SevenNet-l3i5 (machine-learned potential) run on tetragonal Mg3WCu12 intermetallic (No. 123) finished: shear modulus (Hill average) = 36.56 GPa, Young's modulus (Hill average) = 100.2 GPa, elastic constant C11 = 155.8 GPa, elastic constant C12 = 117.5 GPa, elastic constant C13 = 115.7 GPa, elastic constant C33 = 147.1 GPa
MS1 run on trigonal Nb2Ir3Ru3 intermetallic (No. 164) finished: formation energy = -0.41 eV/atom
PET-OMAD-S (machine-learned potential) run on HfMo2Si2C5 (P3m1) (remark: without LO-TO splitting) finished: highest zone-center phonon = 806 cm-1
PET-OMat-S (machine-learned potential) run on monoclinic Ge5SnS5Se (No. 6) finished: formation energy = -0.25 eV/atom
HSEsol run on orthorhombic In2O3 (indium oxide) (No. 36), -1.5% biaxial strain in the (001) plane finished: computed smallest direct gap = 2.694 eV [observed: unstrained In2O3 (Ia-3): band gap = 2.61 eV]
HSE run on hexagonal MgZnGa intermetallic (No. 194) finished: density of states within about 0.2 eV of the Fermi level = 0.253 states/eV per atom, shear modulus (Hill average) = 15.70 GPa, Young's modulus (Hill average) = 43.13 GPa, elastic constant C11 = 96.10 GPa, elastic constant C12 = 46.85 GPa, elastic constant C13 = 43.98 GPa
r²SCAN+D3(BJ) run on InGa7Te3Se5 (P3m1), -3% biaxial strain in the (0001) plane finished: computed smallest direct gap = 0.570 eV
HSE run on tetragonal La4Al2O (lanthanum aluminum oxide) (No. 139) (remark: without LO-TO splitting) finished: highest zone-center phonon = 352 cm-1
r²SCAN+D3(BJ) run on WTa2S4Se2 (P-6m2), -4.5% biaxial strain in the (0001) plane finished: density of states within about 0.2 eV of the Fermi level = 0.504 states/eV per atom, energy relative to the unstrained cell = 72.50 meV/atom, mean in-plane stress, positive in tension = -13.73 GPa
r²SCAN run on orthorhombic ordered TlGaSe1.5S0.5 (No. 42) finished: formation energy = -0.69 eV/atom
r²SCAN run on K7Ag5Sb4O16 (P2) finished: formation energy = -1.36 eV/atom
MACE-MPA-0+D3(BJ) (machine-learned potential) run on triclinic C10H20N6NiO8S2 (No. 2), at 2 GPa (remark: without LO-TO splitting) finished: highest zone-center phonon = 3286 cm-1